With detailed balance with unit sticking on r2SCAN+rVV10//rev-vdW-DF2, we obtain for Hdmpd adsorbed on Ru(10-11) (Hdmpd: 2,4-dimethyl-1,3-pentadiene) (remark: the same calculation in rev-vdW-DF2 missed its lab check on binding energies) a log10(k<sub>d</sub>/s⁻¹) for desorption at 200 °C of -15.0, a log10(k<sub>d</sub>/s⁻¹) for desorption at 300 °C of -9.0 and a log10(k<sub>d</sub>/s⁻¹) for desorption at 400 °C of -4.8.
Calculations on SiO_ads on molybdenum (111) with detailed balance with unit sticking on rev-vdW-DF2 (remark: this method missed its lab check on binding energies) yield a log10(k<sub>d</sub>/s⁻¹) for desorption at 200 °C of -26.8, a log10(k<sub>d</sub>/s⁻¹) for desorption at 300 °C of -19.3 and a log10(k<sub>d</sub>/s⁻¹) for desorption at 400 °C of -14.1.
With detailed balance with unit sticking on optB88-vdW//rev-vdW-DF2, we obtain for MoO<sub>2</sub>Br adsorbed on the Si-terminated (10-11) surface of hexagonal MoSi<sub>2</sub> (remark: the same calculation in rev-vdW-DF2 missed its lab check on binding energies) a log10(k<sub>d</sub>/s⁻¹) for desorption at 200 °C of -31.5, a log10(k<sub>d</sub>/s⁻¹) for desorption at 300 °C of -22.7 and a log10(k<sub>d</sub>/s⁻¹) for desorption at 400 °C of -16.6.